First-principles data

- Si3C in P-3m1, +3% uniaxial strain along [11-20], other dimensions held: HSE12s electronic DOS in a window of about ±0.2 eV centered on the Fermi energy 0.104 states/eV per atom, E_strain 8.217 meV per atom, uniaxial stress (tension positive) 6.071 GPa
- Ga2AgHf3 in P4/mmm: HSE06 hybrid DFT electronic DOS in a window of about ±0.2 eV centered on the Fermi energy 0.561 states/eV per atom
- PtLaSb in P3m1: r2SCAN meta-GGA electronic DOS in a window of about ±0.2 eV centered on the Fermi energy 0.363 states/eV per atom, Fermi velocity averaged over the Fermi surface 3.679 10⁵ m/s, orientationally averaged unscreened plasma frequency 2.555 eV, in-plane Drude plasma frequency 2.712 eV, Drude plasma energy ħω_p along the c axis 2.206 eV, (ρλ)_avg over directions 34.63 10⁻¹⁶ Ω m²
- CuRuMo6 in Pm-3: r2SCAN meta-GGA electronic DOS in a window of about ±0.2 eV centered on the Fermi energy 1.054 states/eV per atom
- W2Nb2CN3 in Amm2, on the lattice of Ta2Nb2CN3: r2SCAN+rVV10 electronic DOS in a window of about ±0.2 eV centered on the Fermi energy 0.263 states/eV per atom
- CoV3Hf2 in R-3m, [11-20] axis strained uniaxially by -1%: DFT (PBEsol) electronic DOS in a window of about ±0.2 eV centered on the Fermi energy 0.826 states/eV per atom, E_strain 0.744 meV per atom, uniaxial stress (tension positive) -1.492 GPa
- Ir3Ca2As in R-3m: r2SCAN+rVV10 electronic DOS in a window of about ±0.2 eV centered on the Fermi energy 0.466 states/eV per atom
- α-Sn in Fd-3m, [001] axis strained uniaxially by -0.8%: WC electronic DOS in a window of about ±0.2 eV centered on the Fermi energy 0.080 states/eV per atom
- In2B3As2Sb3 in Imm2: r2SCAN+rVV10 electronic DOS in a window of about ±0.2 eV centered on the Fermi energy 0.136 states/eV per atom
- L10 PtPd in P4/mmm: TPSS electronic DOS in a window of about ±0.2 eV centered on the Fermi energy 1.864 states/eV per atom, Fermi velocity averaged over the Fermi surface 3.260 10⁵ m/s, orientationally averaged unscreened plasma frequency 7.590 eV, in-plane Drude plasma frequency 7.707 eV, Drude plasma energy ħω_p along the c axis 7.350 eV, (ρλ)_avg over directions 4.257 10⁻¹⁶ Ω m²
- Al3MgSr in I-4m2: revTPSS electronic DOS in a window of about ±0.2 eV centered on the Fermi energy 0.266 states/eV per atom
- CuRh3Al4 in Pmmm: r2SCAN meta-GGA electronic DOS in a window of about ±0.2 eV centered on the Fermi energy 0.378 states/eV per atom